At the WC level, CoIr in R-3m (biaxially strained by -2.4% in the (0001) plane) shows a net spin moment of 0.00 μB/atom.

At the revPBE level, Ti₃NbO₈ in C2/m (+1.2% [100] uniaxial strain) (remark: doubtful: the run may have ended in a false, metastable or unconverged electronic or spin state) shows a net spin moment of 0.00 μB/atom.

According to PBEsol, CrVO4-type PVO₄ in Cmcm (-1.2% [100] uniaxial strain) (remark: not the ground state) has a net spin moment of 0.33 μB/atom.

According to RPBE, CsGaRe2O6 in P4/mmm has a net spin moment of 0.03 μB/atom.

At the PBEsol level, Ni₃Zr₂Ba₂O₈ in I4/mmm shows a net spin moment of 0.02 μB/atom.

According to rVV10, Ru11Co in Pmm2 has a net spin moment of 0.06 μB/atom.

According to PBE, CrAs₂P₂ in P2₁/c has a net spin moment of 0.40 μB/atom.

According to r2SCAN+D3(BJ), VPtS4 in P2/m (at 1 GPa) has a net spin moment of 0.20 μB/atom.

According to RPBE, ZrTiCrN₃ in P3m1 has a net spin moment of 0.36 μB/atom.

According to r²SCAN, VHfO₄ in Pc (biaxially strained by -3% in the (001) plane) has a net spin moment of 0.17 μB/atom.

According to PBE+U, V₂MgCaO₆ in Cmcm has a net spin moment of 0.00 μB/atom.

At the LDA level, AlRuMnTa in F-43m ((001) plane strained biaxially by -1.5%, remaining dimensions unchanged) shows a net spin moment of 0.18 μB/atom.